First-principles data

We ran ωB97M-V//ωB97X-D3(BJ) on the gas-phase dissociation SnMeF3⁺ → SnF3⁺ + CH3 (remark: not checked against measurements) and found that its D(0 K) is 1.67 eV.

When the reaction [C11H19O2]* + MoCl5 → Cl* + [C11H19O2]MoCl4* at a full inhibitor layer of 2,2,6,6-tetramethyl-3,5-heptanedione (enol) (bound by Hthd + OH* → C11H19O2* + H2O; 1.4 per nm²), less one molecule per cell, on amorphous SiO2 with 4.1 OH per nm² (1.45 nm² cell, gas at 10 Pa) is calculated with transition-state theory on r2SCAN+rVV10 (remark: not checked against measurements; from a constrained structure, not a true saddle; one patch of a glass that a learned potential made; the final products' energy is unknown; the slab has a lower form; with estimated vibrations), the common logarithm of the net per-site reaction rate in s⁻¹ at 250 °C, competition from other reactions ignored is -29.5, the common logarithm of the net per-site reaction rate in s⁻¹ at 400 °C, competition from other reactions ignored is -23.1 and the common logarithm of the net per-site reaction rate in s⁻¹ at 550 °C, competition from other reactions ignored is -18.9.

When Ru(chd) adsorbed on Ru/Si-terminated CsCl-type RuSi(110) (chd: 1,3-cyclohexadiene) is calculated with rev-vdW-DF2, the q_ads (Bader) is -0.20 e, the work function shift on adsorption at 1 adsorbate per 0.97 nm² is -0.92 eV and the wavenumber of the stiffest harmonic adsorbate mode is 3089 cm⁻¹.

We ran scalar-relativistic MP2 on a neutral N atom interacting with a neutral Rb atom in vacuum (lowest state found, E(AB) − E(A) − E(B)) (remark: not checked against measurements) and found that its pair potential V(r) at r = 1 Å is 43.25 eV, its pair potential V(r) at r = 1.1 Å is 25.88 eV, its pair potential V(r) at r = 1.2 Å is 15.71 eV, its pair potential V(r) at r = 1.3 Å is 9.735 eV, its pair potential V(r) at r = 1.4 Å is 6.206 eV and its pair potential V(r) at r = 1.5 Å is 4.109 eV.

When an F atom (bonded to 2 Al of the surface) of reacted SF4 (split into S (on Al and Ni), 2 × F (on Al and Ni) and 2 × F (on Al)) on NiAl(110) (clean surface) (areal coverage of 1.08 per square nanometer) is calculated with PBEsol ΔSCF on r2SCAN+rVV10 geometries (remark: its lab check passed, but had no case like this; other products may be lower), the F 1s XPS peak position on a Fermi-referenced binding-energy scale calibrated with one measured line is 685.01 eV.

When the oxygen vacancy (V_O) close to the interface of ZnO(11-20) with amorphous Al2O3 (3.8 Å into the ZnO from interface 1, total charge +1, reaction: H in the O vacancy → the vacancy + H on a nearby anion) is calculated with HISS + transition-state theory with a kT/h prefactor (remark: one path at one site in one model; the products have a lower arrangement; not checked against measurements), the log10 of the reverse-reaction rate per second with zero-point vibrational energy correction, 125 °C is -1.7 and the log10 of the reverse-reaction rate per second with zero-point vibrational energy correction, 400 °C is 4.5.

When gaseous GeH3(NHMe) is calculated with PBE0-D3(BJ), the molecular dipole moment is 0.85 D, the energy of the highest occupied molecular orbital is -6.68 eV, the calculated HOMO/LUMO gap, ΔE_H-L is 6.43 eV, the ZPE is 203.1 kJ mol⁻¹, the standard absolute molar entropy, 298 K is 315 J/(mol K) and the ω of the strongest IR band (harmonic) is 2085 cm⁻¹.

When the reaction Si(CH3)(N(C(CH3)(NCH3))(CH3))* → Me-amd* + SiCH3* on Ru(0001) (Me-amd: N,N'-dimethylacetamidinate) is calculated with rev-vdW-DF2 (remark: this method missed its lab check), the activation barrier relative to the adsorbed reactant is 0.31 eV.

When CH3OH* dissociation to CH3O* and H* on the Mo/N termination of β-Mo2N(001) is calculated with harmonic transition-state theory on optB88-vdW//rev-vdW-DF2 (remark: the same calculation in rev-vdW-DF2 missed its lab check on barriers), the log10(k_1/s⁻¹), forward step, T = 200 °C is 8.7, the log10(k_1/s⁻¹), forward step, T = 300 °C is 9.4, the log10(k_1/s⁻¹), forward step, T = 400 °C is 9.8, the log10 of the reverse rate coefficient in s⁻¹ per surface site at 300 °C, for unit coverages of the reacting species is 1.9 and the log10 of the fraction of gas-phase collisions with the surface that lead to reaction at 300 °C is 0.0.

When a near-interface Si dangling-bond defect backed by one N and two C at nitrided SiO2 on 4H-SiC(11-20) (0.6 Å into the 4H-SiC from interface 1, total charge 0, reaction: Si• + H2 → Si-H + H) is calculated with r2SCAN (remark: one path at one site in one model; the same calculation in HSE06 missed its lab check), the E_IS − E(DB⁰) − E(H2, gas) is 0.15 eV, the energy of the final state with respect to the neutral dangling bond plus free H2 is 0.70 eV and the E(separated products) − E(separated reactants) is 0.70 eV.

We ran PBEsol on rescaled r2SCAN geometries on a free-standing 1.52 nm diameter [110] nanowire of RuAl (space group Pm-3m) (58 atoms per repeat, as Al29Ru29) (remark: functionals differ widely on its moments) and found that its maximum magnetic moment per atomic site is 0.27 Bohr magnetons, its minimum atomic magnetic moment m_min (negative when opposite to the largest moment) is -0.02 Bohr magnetons and its net total of the atom-resolved magnetic moments (58-atom cell) is 1.38 Bohr magnetons.

We ran CCSD(T)//ωB97X-D3(BJ) on the gas-phase ion-pair formation e⁻ + CH2FCHF2 → CHF2⁻ + CH2F⁺ + e⁻ (parent molecule: 1,1,2-trifluoroethane) (remark: not checked against measurements) and found that its thermodynamic energy threshold E_thr at 0 K is 12.29 eV.

We ran r2SCAN on an O vacancy with added 2 H near the interface of amorphous HfO2 on amorphous In2O3 (1.0 Å into the amorphous HfO2 from interface 1) (remark: one site in one model; shallow levels aren't counted; the passivant doesn't stay bonded at the defect) and found that its charge state stable throughout the band gap of amorphous In2O3 is 4 e.

We ran rev-vdW-DF2 on a 6-atom Ru cluster on monolayer MoSe2 (lowest form found, unreacted with the surface) (remark: the same calculation in r2SCAN+rVV10 missed its lab check; its magnetic state differs between methods) and found that its binding energy per atom relative to isolated adatoms (positive = bound) is 1.60 eV, its binding energy of one atom to the rest of the adsorbed cluster, relative to an isolated adatom (positive if bound) is 2.46 eV, its formation energy per atom with respect to bulk metal is 2.76 eV, its per-atom atomization energy of the supported cluster, to free atoms and the bare surface is 4.40 eV and its fragmentation energy into adsorbed clusters of 3 and 3 atoms is 4.03 eV.

When the gas-phase dissociation Au(C2H4) → Au + C2H4 is calculated with B2GP-PLYP-D3(BJ)//ωB97X-D3(BJ) (remark: not checked against measurements), the D_0 is 0.55 eV.

When an O atom (bonded to H and C; O-C 1.42 Å) of gaseous ethylene glycol (isolated molecule) is calculated with r2SCAN ΔSCF on r2SCAN+rVV10 geometries, the O 1s photoelectron peak position on a vacuum-referenced binding-energy scale calibrated with one experimental line is 538.63 eV, the O 1s binding energy shift relative to O bonded to 2 H in gas-phase H2O is -1.27 eV, the O 1s BE shift, initial-state part (reference: O bonded to 2 H in gas-phase H2O) is -0.28 eV and the final-state component ΔE_final of the O 1s shift from O bonded to 2 H in H2O gas is -0.99 eV.

When t-HfO2 (space group P42/nmc) co-doped with 3.12% Gd and 3.12% Sc on cation sites plus 1.56% compensating V_O per O site (zero pressure, one Hf30GdScO63 SQS) is calculated with HSE06 (remark: not checked against measurements; the tetragonal cell is distorted, and is tetragonal only on average), the shortest edge length of the pseudo-cubic unit cell is 5.078 angstrom, the middle pseudocubic lattice parameter is 5.106 angstrom and the longest cell edge in the pseudocubic setting is 5.206 angstrom.

When polar Pca2₁ ZrO2 with cation-site fractions of 6.25% Y and 6.25% Nb ((001) film, in-plane biaxial strain 0%, a single quasi-random Zr28Y2Nb2O64 configuration, best (lowest) unconstrained path found for reversing P in 32 f.u.) is calculated with r2SCAN (remark: not checked against measurements), the transition-state energy for polarization switching, relative to the initial polar state is 26.8 meV per formula unit.

When the decomposition of SiH2Br2* into SiHBr2* and H* over Si/Ti-terminated TiSi2(131) in the C54 phase (lattice constants ordered a < b < c) is calculated with harmonic transition-state theory on r2SCAN+rVV10//rev-vdW-DF2 (remark: the same calculation in rev-vdW-DF2 missed its lab check on barriers; the barrier may be too low, as DFT didn't follow the whole path; it probably has a faster way to split), the log10 of the reverse rate coefficient in s⁻¹ per surface site at 300 °C, for unit coverages of the reacting species is 5.6 and the log10 of the fraction of gas-phase collisions with the surface that lead to reaction at 300 °C is 0.0.

When the reaction MgH(CH=CH2)(g) + e⁻ → MgH(g) + C2H3⁻(g) is calculated with CCSD(T)//ωB97X-D3(BJ) (remark: not checked against measurements), the thermodynamic energy threshold E_thr at 0 K is 2.43 eV.

When a neutral P atom interacting with a neutral Pd atom in vacuum (most stable electronic state found within the spin-unrestricted approach) is calculated with scalar-relativistic r2SCAN, the expectation value of the total spin-squared operator S² at r = 0.25 Å is 0.75, the expectation value of the total spin-squared operator S² at r = 0.3 Å is 3.88, the expectation value of the total spin-squared operator S² at r = 0.35 Å is 0.80, the expectation value of the total spin-squared operator S² at r = 0.4 Å is 0.77, the expectation value of the total spin-squared operator S² at r = 0.45 Å is 0.76 and the expectation value of the total spin-squared operator S² at r = 0.5 Å is 0.76.

When a Hf atom (bonded to 4 I, and to 2 O of the surface) of intact adsorbed HfI4 on Mo(110), with half a layer of O in threefold hollows (2×1) (coverage 0.89 per nm²) is calculated with r2SCAN ΔSCF on r2SCAN+rVV10 geometries (remark: not checked against measurements; less sure for a transition metal in a compound), the Hf 4f7/2 CLS relative to Hf coordinated to 4 I in an isolated HfI4 molecule, with the pre-adsorption surface work function added is -2.07 eV, the hafnium 4f7/2 chemical shift (initial-state part, relative to hafnium bonded to 4 I in HfI4 vapour, after adding the work function of the surface without adsorbates) is -0.07 eV and the screening contribution ΔE_scr to the Hf 4f7/2 XPS shift from Hf with 4 I nearest neighbours in HfI4 vapour, after adding the surface's pre-adsorption work function is -2.00 eV.

When the reaction SiH2I* → SiHI* + H* on Si-terminated tetragonal WSi2(112) is calculated with r2SCAN+rVV10//rev-vdW-DF2 (remark: the same calculation in rev-vdW-DF2 missed its lab check), the activation barrier relative to the adsorbed reactant is 0.53 eV.

When *HCHO → *CH2 + *O on Al3Ta(110) (Al-terminated) is calculated with rev-vdW-DF2 (remark: this method missed its lab check), the activation barrier relative to the adsorbed reactant is 0.25 eV and the transition-state level on the energy profile, with the gas-phase reactant as zero is -1.37 eV.